{"formula": "amorphous In-Ga-Zn-O (In:Ga:Zn = 1:1:2)", "case": "O atom (bonded to 2 In and 2 Zn; 2.61 Å from the defect) at an O vacancy holding one H (charge +1; as H on metal; the missing O was bonded to 1 In and 2 Zn; nearest metals Zn at 1.9 Å, Zn at 1.9 Å, In at 2.8 Å, Ga at 3.2 Å and Ga at 3.4 Å)", "xc": "LAK on r²SCAN geometries", "remark": "such values missed their lab check; a learned potential made the glass", "oxygen-17 quadrupolar coupling C_Q [MHz]": 2.01}
{"formula": "a-In-Ga-O (cation ratio In:Ga = 1:5)", "case": "O atom (bonded to 3 Ga at 1.84 to 2.15 Å), defect-free, quenched sample 4", "xc": "DFT-r2SCAN", "remark": "such values missed their lab check; a learned potential made the glass", "oxygen-17 quadrupolar coupling C_Q [MHz]": 5.55, "asymmetry parameter of the nuclear quadrupole interaction": 0.47}
{"formula": "a-In-Zn-O (cation ratio In:Zn = 2:1)", "case": "O atom (bonded to 4 In; 2.73 Å from the defect) at an O vacancy holding one H (charge +1; as H on metal; the missing O was bonded to 3 In and 1 Zn; nearest metals In at 2.1 Å, In at 2.2 Å, In at 2.5 Å, Zn at 2.7 Å and In at 3.6 Å)", "xc": "HSE06 on r²SCAN geometries", "remark": "such values missed their lab check; a learned potential made the glass; includes a lasting rearrangement of the glass", "oxygen-17 quadrupolar coupling C_Q [MHz]": -2.17}
{"formula": "amorphous In-Ga-Zn oxide (In:Ga:Zn = 1:3:6)", "case": "O atom (bonded to 2 Ga and 1 Zn; 3.17 Å from the defect) at interstitial H (charge -1; as H on metal; nearest metals Zn at 1.7 Å, Ga at 1.9 Å, Ga at 2.8 Å, In at 2.8 Å and Zn at 2.9 Å)", "xc": "LAK on r²SCAN geometries", "remark": "such values missed their lab check; a learned potential made the glass; usually not the lowest form at this charge", "oxygen-17 quadrupolar coupling C_Q [MHz]": 4.93}
{"formula": "amorphous In-Ga-Zn oxide (In:Ga:Zn = 2:3:1)", "case": "O atom (bonded to 1 In and 2 Ga at 1.86 to 2.30 Å), defect-free, quenched sample 5", "xc": "DFT-r2SCAN", "remark": "such values missed their lab check; a learned potential made the glass", "oxygen-17 quadrupolar coupling C_Q [MHz]": 5.82, "asymmetry parameter of the nuclear quadrupole interaction": 0.16}
{"formula": "amorphous In-Ga-Zn oxide (In:Ga:Zn = 3:2:1)", "case": "O atom (bonded to 3 In and 1 Ga; 2.52 Å from the defect) at interstitial H (charge -1; as H on metal; nearest metals Ga at 1.7 Å, In at 2.1 Å, In at 2.1 Å, In at 2.9 Å and Ga at 3.2 Å)", "xc": "HSE06 on r²SCAN geometries", "remark": "such values missed their lab check; a learned potential made the glass; usually not the lowest form at this charge", "oxygen-17 quadrupolar coupling C_Q [MHz]": 2.40}
{"formula": "amorphous In-Ga-Zn oxide (In:Ga:Zn = 3:1:1)", "case": "O atom (bonded to 4 In; 2.93 Å from the defect) at an O vacancy holding one H (charge +1; as H on metal; the missing O was bonded to 2 In, 1 Ga and 1 Zn; nearest metals Ga at 1.8 Å, Zn at 2.3 Å, In at 2.6 Å, In at 2.9 Å and In at 3.1 Å)", "xc": "HSE06 on r²SCAN geometries", "remark": "such values missed their lab check; a learned potential made the glass", "oxygen-17 quadrupolar coupling C_Q [MHz]": 1.95}
{"formula": "a-In-Ga-O (cation ratio In:Ga = 2:1)", "case": "O atom (bonded to 2 In and 2 Ga at 1.91 to 2.52 Å), defect-free, quenched sample 4", "xc": "HSE06 on r²SCAN geometries", "remark": "such values missed their lab check; a learned potential made the glass", "oxygen-17 quadrupolar coupling C_Q [MHz]": 4.13}